Within r²SCAN, NpAs2 (P4/nmm) is found to have a DOS at EF of 0.39 per eV per atom.